Compound  Space group  Method  Quadrupole coupling size (Pd) [MHz]  Highest NQR line (Pd) [MHz]
Ga3PdCa  Cmcm  DFT (r2SCAN)  49.1  14.3